With SCAN, we obtain for Td-WTe2 a site-resolved spin magnetic moment of W of 0.00 Bohr magnetons. Calculations on monoclinic WO2 in P21/c with optB86b-vdW yield a site-resolved spin magnetic moment of W of 0.00 Bohr magnetons. Calculations on monoclinic WCl4 in C2/m, no. 12 with r2SCAN+D3 yield a site-resolved spin magnetic moment of W of 0.00 Bohr magnetons. Calculations on monoclinic W10O29 in P2/m, no. 10 with B3LYP yield a site-resolved spin magnetic moment of W of 0.00 Bohr magnetons.